At the DFT-HSE06 level, tetragonal intermetallic Ta$_4$Ir in I4/m shows a density of states within about 0.2 eV of the Fermi level of 0.439 states/eV per atom, a shear modulus (Hill average) of 85.43 GPa, a Young's modulus (Hill average) of 229.4 GPa, an elastic constant C11 of 355.6 GPa, an elastic constant C12 of 192.5 GPa and an elastic constant C13 of 186.5 GPa.